First-principles data

Task: estimate the DFT (r2SCAN) result for RbLaSiO4 in Pnma, orthorhombic.
Answer: D_calc 5.21 g/cm3, decomposition energy (negative if stable) 9 meV/atom and cohesive energy per atom 6.10 eV per atom

Task: estimate the r2SCAN+U result for spinel ZnFe2O4 in Fd-3m.
Answer: D_calc 5.31 g/cm3 and decomposition energy (negative if stable) 0 meV/atom
Experiment gives it a density of 5.21 g/cm³ (franklinite).

Q: What does DFT (r2SCAN) give for Sc5N4 in R-3m, rhombohedral?
A: The D_calc is 4.01 g/cm3, the decomposition energy (negative if stable) is 16 meV/atom, the cohesive energy per atom is 6.31 eV per atom and the N(EF) is 0.28 per eV per atom.

Task: estimate the r2SCAN+rVV10 result for LiTl5Ag4S10 in Pc, monoclinic.
Answer: D_calc 5.93 g/cm3, decomposition energy (negative if stable) 21 meV/atom and cohesive energy per atom 3.15 eV per atom

Q: What does DFT (r2SCAN) give for Pb2Zr11N10 in R-3m, rhombohedral?
A: The D_calc is 7.98 g/cm3, the decomposition energy (negative if stable) is 30 meV/atom, the cohesive energy per atom is 6.75 eV per atom and the N(EF) is 0.24 per eV per atom.

Q: What does DFT (r2SCAN) give for In4Ga2SbAs5 in Pmm2, orthorhombic?
A: The D_calc is 5.51 g/cm3, the decomposition energy (negative if stable) is 23 meV/atom and the cohesive energy per atom is 3.05 eV per atom.

Q: What does DFT (r2SCAN) give for LiBaAgSnS4 in I-4?
A: The D_calc is 4.23 g/cm3, the decomposition energy (negative if stable) is 3 meV/atom and the cohesive energy per atom is 3.88 eV per atom.

Task: estimate the DFT (r2SCAN) result for HfMnCo4 in F-43m, cubic.
Answer: D_calc 10.12 g/cm3, decomposition energy (negative if stable) -24 meV/atom, cohesive energy per atom 5.01 eV per atom and N(EF) 1.07 per eV per atom

Q: What does DFT (r2SCAN) give for L12 ZrPt3?
A: The D_calc is 17.27 g/cm3, the decomposition energy (negative if stable) is 14 meV/atom, the cohesive energy per atom is 6.79 eV per atom and the N(EF) is 0.11 per eV per atom.

Task: estimate the DFT (r2SCAN) result for Mn2AlO6 in P42/mnm, tetragonal.
Answer: D_calc 4.75 g/cm3, decomposition energy (negative if stable) 78 meV/atom, cohesive energy per atom 5.19 eV per atom and N(EF) 0.44 per eV per atom

Task: estimate the r2SCAN+rVV10 result for Th4O7 in Fd-3m, cubic.
Answer: D_calc 9.94 g/cm3, decomposition energy (negative if stable) 66 meV/atom, cohesive energy per atom 8.11 eV per atom and N(EF) 0.24 per eV per atom

Task: estimate the DFT (r2SCAN) result for Ta3W12MoN24 in P63/mcm.
Answer: D_calc 11.84 g/cm3, decomposition energy (negative if stable) 27 meV/atom, cohesive energy per atom 6.70 eV per atom and N(EF) 0.13 per eV per atom

Task: estimate the DFT (r2SCAN) result for Zr2TaWC4 in R-3m, rhombohedral.
Answer: D_calc 10.53 g/cm3, decomposition energy (negative if stable) 67 meV/atom, cohesive energy per atom 7.90 eV per atom and N(EF) 0.31 per eV per atom

Task: estimate the DFT (r2SCAN) result for YScS3 in Fddd, orthorhombic.
Answer: D_calc 3.26 g/cm3, decomposition energy (negative if stable) 49 meV/atom and cohesive energy per atom 5.65 eV per atom
Experimentally, YScS3 (orthorhombic, Pna21) has a density of 3.63 g/cm³ (single crystal, X-ray density).

Q: What does DFT (r2SCAN) give for Fe5Al8 in R-3m?
A: The D_calc is 4.91 g/cm3, the decomposition energy (negative if stable) is 53 meV/atom, the cohesive energy per atom is 4.20 eV per atom and the N(EF) is 0.28 per eV per atom.

Task: estimate the DFT (r2SCAN) result for TaNb4S4 in Pm, monoclinic.
Answer: D_calc 7.85 g/cm3, decomposition energy (negative if stable) 94 meV/atom, cohesive energy per atom 5.99 eV per atom and N(EF) 0.59 per eV per atom